DFT results

According to PET-MAD-S 1.6 (machine-learned potential), Rb3OI (Pm-3m) has a lowest q = 0 optical phonon frequency ν_opt (minus sign if imaginary) of 37.65 cm⁻¹.